We ran optB88-vdW//rev-vdW-DF2 on the formation of Al(N(CH₃)₂)2* and (Cp)* from Al(N(CH₃)₂)2(Cp)* on IrAl(110) terminated by both Al and Ir atoms (remark: this method puts whole depositions too far uphill) and found that its reaction energy with each species adsorbed separately is -0.58 eV.
When a parallel-plate capacitor of wurtzite-type AlN(0001) with both Al(111) plates grounded (6 cation planes thick, fcc Al strained to fit the film, abrupt single-domain model, planes counted from the interface that the polarization points away from) is calculated with r2SCAN+rVV10 (remark: not checked against measurements; an electrode reconstructed), the out-of-plane polar shift between the cation and anion sublattices at cation layer 1 is 0.58 angstrom, the out-of-plane polar shift between the cation and anion sublattices at cation layer 2 is 0.59 angstrom, the out-of-plane polar shift between the cation and anion sublattices at cation layer 3 is 0.59 angstrom, the out-of-plane polar shift between the cation and anion sublattices at cation layer 4 is 0.59 angstrom, the out-of-plane polar shift between the cation and anion sublattices at cation layer 5 is 0.59 angstrom and the out-of-plane polar shift between the cation and anion sublattices at cation layer 6 is 0.62 angstrom.
When an H atom (neighbours Zn at 1.65 Å (which has 3 O), Zn at 1.95 Å (5 O); nearest O at 2.69 and 2.78 Å) at an O vacancy holding one H (charge 0; as H on metal; the missing O was bonded to 1 In, 1 Ga and 1 Zn; nearest metals Ga at 2.0 Å, In at 2.0 Å, Zn at 2.1 Å, Zn at 2.8 Å and Ga at 3.0 Å) in amorphous InGaZnO4 (cooled at 3 K/ps) is calculated with r2SCAN (remark: a learned potential made the glass; it may ionize in a larger cell; this form is never the stable one in HSE06), the s-orbital spin population in the atom's PAW sphere is 0.038 electrons.
We ran rev-vdW-DF2//r2SCAN+rVV10 on Sn(NMe2)4 adsorbed on 4H-SiC(0001), with one OH on each top Si atom (coverage 1.02 per nm², intact) (remark: not checked against measurements; an idealized termination) and found that its E_ads (negative for stable adsorption) is -0.76 eV.
When a P-on-O substitution in quartz (silica) (P3₂21, no. 154) (net spin 1 μB at charge +4 and 0 μB at charge +3, in a metastable form at charge +3) is calculated with r2SCAN (remark: it has rearranged away from the named sites; one charge is never the lowest (negative U); a lower electronic state was found; an unsure charge correction; such values missed their lab check), the emission bandwidth at 0 K for electron capture by a center of charge +4 is 0.58 eV and the 0 K emission peak width (FWHM) for capture of a VBM hole by the +3 charge state is 0.60 eV.
When interstitial Cu at the I2 stacking fault on (0001) in CdS (P63mc) (charge +1) is calculated with r2SCAN (remark: not checked against measurements), the minimum segregation energy over sites in the planar fault, for the side of the polar fault on which the defect has the lower energy, negative if bound to the fault is -0.006 eV.
We ran harmonic transition-state theory on optB88-vdW//rev-vdW-DF2 on the reaction Ru(dmbd)(CO)2* → Ru(CO)2* + dmbd* on Ru(0001) (dmbd: 2,3-dimethylbutadiene) (remark: the same calculation in rev-vdW-DF2 missed its lab check on barriers; an earlier saddle may be higher; only an estimate, as no saddle converged) and found that its 200 °C forward rate constant, log10(k/s⁻¹) is 2.8, its 300 °C forward rate constant, log10(k/s⁻¹) is 4.9, its 400 °C forward rate constant, log10(k/s⁻¹) is 6.3 and its log₁₀(k_−1/s⁻¹), reverse step, per site with θ = 1 for each reacting adsorbate, T = 300 °C is 4.1.
When LuRu (Pm3̄m, no. 221) is calculated with r2SCAN (remark: not checked against measurements), the squared free-carrier (Drude) plasma energy is 53.7 eV².
We ran ωB97M-V/SMD//B3LYP-D4 on wet-chemical Si-H bond oxidation by aqueous PAA (peracetic acid) in a Si(SiH₃)F₂-H cluster representing silicon (3 further explicit waters, etchant at 1 mol/L, multistep oxidation) (remark: this method missed its lab check) and found that its Gibbs free energy of association of the separated reactants into the reactant complex at 25 °C is 22.2 kJ/mol, its relative Gibbs energy of TS1 (Si-O bond forming and H transfer, 25 °C, separated reactants taken as zero) is 29.6 kJ/mol, its Gibbs free energy of the intermediate (adduct) relative to the separated reactants at 25 °C is 28.5 kJ/mol, its Gibbs free energy of TS2 (H–O formation, Si–H and O–O cleavage, H transfer) relative to the separated reactants at 25 °C is 76.2 kJ/mol and its Gibbs energy ΔG of the post-reactive complex relative to the reactants at infinite separation (25 °C) is -443.3 kJ/mol.
We ran PBEsol on polar orthorhombic (Pca21) HfO2 with uncompensated vacancies on 1.56% of the O sites ((001) film at -2% biaxial strain, Hf32O63 cell, uniform polarization reversal through the tetragonal structure) (remark: not checked against measurements) and found that its switching barrier Eb is 79.5 meV per formula unit, its energy of the switched state relative to the initial state, with the dopant sites unchanged is 0.1 meV per formula unit and its Psp (half the switching charge along c) is 60.8 μC/cm².
When a rutile cell of 8 TiO₂ formula units in which 2 Ga and 2 Ta occupy Ti sites (lowest arrangement found, stress-free, space group Imm2, the ideal rutile cell's axes a ≤ b) is calculated with LDA (remark: the same calculation in r2SCAN+rVV10 missed its lab check; functionals disagree on whether it's polar; the cell is polar, so this may be a frozen ferroelectric's response; undoped rutile TiO2 comes out much too soft), the soft-mode frequency along the a axis is 55 cm-1, the b-axis soft-mode frequency is 55 cm-1, the soft phonon frequency for polarization along c is 117 cm-1, the a-axis soft-mode contribution normalized to the a-axis ionic dielectric constant is 0.52, the ratio of the soft-mode dielectric strength to the ionic permittivity along b is 0.52 and the relative weight of the soft mode in the phonon part of the permittivity (E ∥ c) is 0.26.
We ran binary-encounter-Bethe (BEB) theory on Hartree-Fock orbitals with an ωB97M-V threshold on gaseous Ti(NEt2) (name: (diethylamido)titanium) (remark: not checked against measurements; its ionization threshold is unsure; Hartree-Fock's electronic state may differ from DFT's; a ground state's spin is unsure) and found that its total electron-impact ionization cross section at 50 eV is 16.9 Å², its total electron-impact ionization cross section at 70 eV is 17.6 Å², its total electron-impact ionization cross section at 100 eV is 17.0 Å², its total electron-impact ionization cross section at 200 eV is 13.4 Å², its total electron-impact ionization cross section at 500 eV is 7.85 Å² and its total electron-impact ionization cross section at 1000 eV is 4.76 Å².
When the aqueous conversion of [Sc(SO4)(H2O)5]⁺ (pentagonal bipyramidal, singlet, ligand bound by 2 sulfuryl O) to [Sc(SO4)(H2O)7]⁺ (square antiprismatic, singlet, ligand bound by 1 sulfuryl O) (balanced by liquid water; ligand, in any protonation state: sulfate) is calculated with r2SCAN-D4/SMD//B3LYP-D4 with no outer waters (remark: not checked against measurements), the standard-state Gibbs free energy change (25 °C) is 23.9 kJ/mol.
We ran PBE0-D3(BJ)/SMD//B3LYP-D4 on the aqueous cleavage of the Y-O bond of Y(OH)2(H2O)-OY(OH)2(H2O) (a cluster model of Y2O3) by H3PO4 (3 further explicit waters, etchant at 1 mol/L, a path on which the metal first binds the new group) (remark: this method missed its lab check; the change with temperature is unreliable; the metal has fewer neighbors than in many solids, so may react far more easily than its film; the metal may hold too few waters; ωB97M-V's barriers on metals are below measured ones; forms with a further bridge, which can be much lower, were left out) and found that its log₁₀(k_TST/s⁻¹) per bond (80 °C, [etchant] = 1 M) is 6.4 and its log₁₀(k_TST/s⁻¹) per bond (160 °C, [etchant] = 1 M) is 7.5.
We ran a mean-field microkinetic model on rev-vdW-DF2 (worse than guessing on published processes) on thermal ALD of TiSi2 on Si-terminated C54-TiSi2(111) from Ti(N(CH3)2)2Cl2, then SiH4 (doses: 10 Pa for 2 s then 100 Pa for 10 s, with 5 s purges) (remark: this model missed its lab check; growth from the precursor alone may be false; the model has no sink for the precursor's carbon, so any that stays limits growth; some by-products' volatility is assumed; saturation is unsure, as dense layers rebuild the surface; no growth of TiSi2, with solid SiC favoured; that may be false, as this functional puts deposition too far uphill) and found that its net Si atom uptake per ALD cycle at 100 °C is 0.00 atoms/nm², its net Ti atom uptake per ALD cycle at 100 °C is 0.00 atoms/nm², its net Si atom uptake per ALD cycle at 200 °C is 0.00 atoms/nm² and its net Ti atom uptake per ALD cycle at 200 °C is 0.00 atoms/nm².
When a single Ir adatom on two layers of pseudomorphic Cu on Ir(111) is calculated with r2SCAN+rVV10 (remark: the adatom is metastable, as it's lower once it enters or rearranges the surface; it's partly embedded in the top layer; the program warned about an electronic state; the added element's arrangement is assumed), the shortest distance to an Cu atom at the most stable adsorption site is 2.32 angstrom, the adatom height at the lowest-energy site, relative to the outermost atom of the clean surface is 0.72 angstrom, the net Bader charge at the lowest-energy adsorption site is -0.55 e and the Hirshfeld spin moment (absolute value) of the adsorbed atom at its global-minimum adsorption site is 0.00 μB.
When a Ga atom (bonded to 4 O at 1.83 to 1.96 Å) (the higher in coupling of 2 such) in indium gallium oxide (amorphous, 1 In per 2 Ga) (defect-free, quenched sample 2) is calculated with r2SCAN with semicore states (remark: such values missed their lab check; a learned potential made the glass), the ⁷¹Ga QCC (C_Q) is 32.4 MHz.
We ran CCSD(T)//ωB97X-D3(BJ) on dissociative ionization of gaseous IrF(NH₂) into Ir(NH₂) + F⁺ + 2 e⁻ by electron impact (remark: not checked against measurements; a ground state's spin is unsure) and found that its 0 K thermochemical limit for the reaction is 22.08 eV.
We ran PBEsol + Boltzmann transport with a constant mean free path on YRuB₂ (Pnma, no. 62) (r2SCAN structure, axes b < a < c) (remark: the same calculation in r2SCAN missed its lab check) and found that its effective carrier density derived from the magnitude of the averaged Hall coefficient at 295 K is 1.84 ×10²² cm⁻³ and its μH/λ at 295 K (mean free path λ in nm) is 1.66 cm2/V·s.
We ran HSE06+rVV10 on r2SCAN+rVV10 geometries on Cs single atom + V_S(top) + V_S(bottom), same column, in free-standing 1H-WS₂ monolayer (remark: not checked against measurements) and found that its activation energy for penetration of the sheet from the site where it lands is 9.87 eV.
We ran r2SCAN on a Ga atom (bonded to 4 O; 3.10 Å from the defect) at interstitial H (charge -1; as a hydroxyl; nearest metals Zn at 2.4 Å, Zn at 2.4 Å, Ga at 3.1 Å, In at 3.4 Å and Ga at 3.4 Å) in amorphous In-Ga-Zn-O (In:Ga:Zn = 1:1:4) (remark: such values missed their lab check; a learned potential made the glass; metals trap two of the electrons, and in HSE06 such forms are almost never as stable as charge +1) and found that its ⁷¹Ga QCC (C_Q) is 11.7 MHz and its quadrupole asymmetry parameter η is 0.54.
When an unsupported (010) nanosheet comprising 6 cationic layers of m-Hf₀.₅Zr₀.₅O₂ (P21/c) (Hf and Zr in alternate planes, with 2 × (O replaced by NH) on each face per 27 Å² cell) is calculated with one-shot HSE06 on r2SCAN+rVV10 orbitals and geometries (remark: this method missed its lab check; sensitive to the arrangement of H; the k-mesh can miss a band edge), the ionisation energy I from bulk Ev (mean of top and bottom faces) is 6.57 eV.
We ran r2SCAN+rVV10 on the reaction Si(OH)(OtBu)3 → Si(OtBu)3* + OH* (Si(OH)(OtBu)3 = tris(tert-butoxy)(hydroxy)silane) on bare W(110) (1.13 nm² cell) (remark: this method missed its lab check on barriers; crowded by its periodic images; the adsorbed molecule has a nearly broken bond; the saddle may be that of another motion) and found that its activation barrier relative to the adsorbed state is 0.09 eV.
We ran HISS on a-In-Zn-O (In:Zn = 5:1) containing an O_i defect (at a site where it rests at charge 0 as a peroxide ion, with O bonded to In at 2.19 Å, In at 2.26 Å, In at 2.37 Å, and O bonded to In at 2.18 Å, Zn at 2.20 Å, In at 2.23 Å) (remark: a learned potential made the glass; not checked against measurements, and a related check on crystals missed; a single hole may be bound too weakly; one site in one model; a lower form of another sort isn't counted) and found that its U_eff is -0.81 eV.
When a vacancy on an inner site of N in free-standing monolayer WSi2N4 is calculated with r2SCAN+rVV10 (remark: such values missed their lab check), the donor level (+/0) above Ev is 0.62 eV, the donor ionization energy (+/0) is 1.62 eV, the (+1/0) charge transition level relative to the vacuum level is -4.60 eV, the acceptor ionization energy (0/−) is 1.53 eV, the acceptor level (0/−) below Ec is 0.71 eV and the (0/-1) charge transition level relative to the vacuum level is -3.69 eV.
When the metathesis reaction CrO₂Cl₂ + Zn(C₂H₅)₂ → CrO₂(C₂H₅)Cl + Zn(C₂H₅)Cl in the gas phase is calculated with ωB97X-D3(BJ), the distance between the Cr and Cl atoms of the reacting bond in the first reactant is 2.11 angstrom, the Mayer bond index for the Cr-Cl bond that reacts in the first reactant is 1.05, the Hirshfeld charge of Cr in the first reactant is 0.70 e, the d(Zn–C) of the reacting bond in the second reactant is 1.96 angstrom, the Mayer bond index for the Zn-C bond that reacts in the second reactant is 0.97 and the Hirshfeld partial charge on the Zn atom of the second reactant is 0.48 e.
We ran LAK on r2SCAN geometries on a Zn atom (bonded to 4 O at 1.89 to 2.00 Å) in amorphous In-Ga-Zn-O (In:Ga:Zn = 5:1:6) (defect-free, quenched sample 4) (remark: such values missed their lab check; a learned potential made the glass) and found that its ⁶⁷Zn quadrupole coupling C_Q (eQV_zz/h) is -13.9 MHz.
When antipolar orthorhombic (Pbca) ZrO2 with Sn on 3.12% of the cation sites and uncompensated vacancies on 1.56% of the O sites (stress-free, one quasi-random Zr31SnO63 cell) is calculated with HSE06 on r2SCAN+rVV10 geometries (remark: not checked against measurements), the highest occupied electronic level measured from that of the polar Pca2_1 structure, with energies lined up at the anions is 0.04 eV and the CBM relative to the polar Pca21 phase's CBM, anion-aligned is -0.04 eV.
We ran harmonic transition-state theory on rev-vdW-DF2 on the SiCl₂F* → SiCl₂* + F* step on the Si-terminated RhSi(011) slab (MnP prototype, axes b < a < c) (remark: this method missed its lab check on barriers) and found that its 200 °C forward rate constant, log10(k/s⁻¹) is 9.8, its 300 °C forward rate constant, log10(k/s⁻¹) is 10.3, its 400 °C forward rate constant, log10(k/s⁻¹) is 10.6 and its log₁₀(k_−1/s⁻¹), reverse step, per site with θ = 1 for each reacting adsorbate, T = 300 °C is 5.7.
When an In atom (bonded to 5 O; 2.63 Å from the defect) at an O vacancy (charge +2; the missing O was bonded to 3 In; nearest metals In at 2.3 Å, In at 2.5 Å, In at 2.6 Å, In at 2.6 Å and Ga at 3.5 Å) in indium gallium oxide (amorphous, 3 In per 1 Ga) is calculated with HSE06 on r2SCAN geometries (remark: such values missed their lab check, which had only other elements; a learned potential made the glass), the ¹¹⁵In NMR quadrupolar coupling parameter C_Q is 298 MHz.
When Ni migration by the interstitial mechanism in diamond cubic Si (Fd-3m) (path: the lowest for long-range travel, charge 0) is calculated with r2SCAN (remark: a rival form or path lies close; this method missed its lab check), the ΔVm (> 0 if the migration barrier rises under compression) is -4.2 Å3, the rate of change of the diffusion barrier with equibiaxial tensile strain in the (001) plane, lowest value over orientations is 30 meV/%, the maximum ∂Em/∂ε_biax over orientations, (001) plane, tensile strain positive is 35 meV/%, the (∂Em/∂ε)_min over orientations, uniaxial stress along [110], tension positive is 11 meV/% and the highest change in migration barrier per unit tensile strain over all orientations, uniaxial stress along [110] is 22 meV/%.
When the gas-phase reaction SiCl3N(CH3)2 → SiCl3NCH3 + CH3 is calculated with a collision-limit estimate on ωB97M-V//PBE0-D3(BJ) with Lindemann falloff (remark: not checked against measurements), the log k upper limit (base 10, k in s⁻¹) at 300 °C and 100 Pa N₂ is -13.7.